PBEsol + non-self-consistent spin-orbit coupling on rescaled r2SCAN geometries run on orthorhombic zirconium disilicide (ZrSi2) in Cmcm, freestanding 3.96-nm-thick (010)-oriented thin film, 26 atomic layers, both faces Si-terminated and cut 2.14 Å above the next Zr layer, 300 K, current along [100] (remark: not checked against measurements) finished: width-normalised ballistic conductance for a chemical potential shift of -0.2 eV = 17.1 G₀/nm, width-normalised ballistic conductance for a chemical potential shift of -0.1 eV = 16.6 G₀/nm, width-normalised ballistic conductance for a chemical potential shift of +0.1 eV = 17.8 G₀/nm, width-normalised ballistic conductance for a chemical potential shift of +0.2 eV = 19.4 G₀/nm